DFT results

r²SCAN predicts that Mn3Pd20P6 [No. 225] has a mean atomic volume of 14.9 Å³ per atom.

r2SCAN+U+rVV10 predicts that KMn5Br12 [No. 12] has a mean atomic volume of 28.1 Å³ per atom.

r²SCAN predicts that NaLi2BeF6 [No. 15] has a mean atomic volume of 12.2 Å³ per atom.

r²SCAN gives Ba2Pd3Ga4Sn [No. 115] a mean atomic volume of 22.3 Å³ per atom.

r2SCAN+rVV10 gives Cs2Y2NpSe6 [No. 12] a mean atomic volume of 34.5 Å³ per atom.

r2SCAN+rVV10 predicts that La2IrBr [R-3m] has a mean atomic volume of 29.4 Å³ per atom.

r2SCAN+U+rVV10 gives Tl3Mn2PdCl9 [No. 164] a mean atomic volume of 24.5 Å³ per atom.

r²SCAN gives Y6Ni2Ru [No. 71] a mean atomic volume of 23.7 Å³ per atom.